Calculations on cubic HfP$_{2}$O$_{7}$ (#205) with r2SCAN yield an electrons per atom (filled shells, Hf 5d) of 1.7, a band centre from the valence band top (filled shells, Hf 5d) of -3.93 eV, an electrons per atom (filled shells, P 3p) of 1.0, a band centre from the valence band top (filled shells, P 3p) of -5.28 eV, an electrons per atom (filled shells, O 2p) of 5.0 and a band centre from the valence band top (filled shells, O 2p) of -2.71 eV.
Calculations on F (Cmce) with r2SCAN+rVV10 yield an electrons per atom (filled shells, F 2p) of 4.9 and a band centre from the valence band top (filled shells, F 2p) of -2.77 eV.